DFT results

Within DFT (PBEsol), HfO$_{2}$ + 12.5 at.% Ti (cation basis), orthorhombic Pbca, antipolar (Hf$_{28}$Ti$_{4}$O$_{64}$ SQS supercell, one configuration, matched to the polar phase's (111) plane at -2% biaxial strain, own lowest-energy orientation) (remark: not checked against measurements) is found to have an energy difference from the polar Pca2_1 film, E − E$_{film}$(Pca2_1) of -19.9 meV per formula unit.

Within DD-PBE0 on HSE06 geometries, Hf on Ge's site in alpha-quartz GeO2 (P3121) (charge +1, spin 1/2, about C1 symmetry, nucleus: O with 1 Ge at 1.85 Å and 1 Hf at 2.11 Å, with the most spin) is found to have a ¹⁷O isotropic hyperfine coupling constant of -55.5 MHz, an axial component of the ¹⁷O hyperfine tensor, (A∥ − A$_{iso}$)/2 of -134 MHz, an oxygen-17 quadrupole coupling constant (QCC) of -14.7 MHz and a net spin within the atom's Voronoi cell of 0.917 electrons.

Within r2SCAN+rVV10, the band of the rock of NH2 bonded to Si (mixed with the motion of the slab's own bonds; 7 modes per cell) at the reacting site before the step N-H* + MoCl5 → N-MoCl4* + HCl on β-Si$_{3}$N$_{4}$(0001) surface terminated with 6.0 NH$_{2}$ and 6.0 NH per nm² (1.5 nm² surface cell) (remark: such values missed their lab check in r2SCAN+rVV10) is found to have an intensity-weighted average harmonic wavenumber of 877 cm⁻¹ and a vibrational wavenumber in the harmonic approximation with hydrogen exchanged for deuterium of 702 cm⁻¹.

Within HSE06 on r2SCAN geometries, an O atom (bonded to 2 In, 1 Ga and 1 Zn; 3.64 Å from the defect) at interstitial H (charge -1; as a hydroxyl; nearest metals Zn at 2.4 Å, In at 2.5 Å, In at 2.5 Å, Ga at 2.7 Å and Ga at 2.7 Å) in amorphous mixed oxide of indium, gallium and zinc in the atomic proportions 2:3:1 (remark: such values missed their lab check; a learned potential made the glass; metals trap two of the electrons, and in HSE06 such forms are almost never as stable as charge +1) is found to have an oxygen-17 quadrupolar coupling C_Q of -2.66 MHz.

Within r2SCAN+rVV10, wurtzite AlN with Zn on 16.7% of the cation sites and Ti on 16.7% of the cation sites ((0001) film at +2% biaxial strain, one quasi-random Al32Zn8Ti8N48 cell, lowest unconstrained path found for polarization reversal in 48 formula units) (remark: not checked against measurements) is found to have a transition-state energy for polarization switching, relative to the initial polar state of 72.1 meV per formula unit.

F bound to the Ni vacancy in nickel disilicide (NiSi$_{2}$) (Fm-3m, No. 225) (F neighboring 2 Si, after a single Si hop from its own site to one normally held by Ni) was studied in r2SCAN meta-GGA, where its q$_{Bader}$(F) equals -0.97 e and its F Bader volume equals 10.7 Å^3.

Within DD-RSH-CAM, interstitial Co in 2H-MoS2 (P63/mmc) (remark: a lower state may be missing; less sure for a partly filled d or f shell; a charge may not be stable; this method missed its lab check) is found to have a (+/0) CTL below the CBM of 0.19 eV and a (0/−) CTL below the CBM of 0.07 eV.

Within HSE06 band edges on the r2SCAN+rVV10 line-up, a shorted capacitor with O-ended IrO$_{2}$(100) electrodes on both sides of monoclinic (P21/c) ZrO$_{2}$ (001) (8 cation planes thick, clamped to the polar phase's lattice, twofold axis a along the polar phase's long axis, rutile IrO2 strained to fit the film, single domain) (remark: this method missed its lab check; an electrode reconstructed) is found to have a mean electron SBH of the two contacts of 2.48 eV and a hole injection barrier averaged over the top and bottom electrodes of 2.80 eV.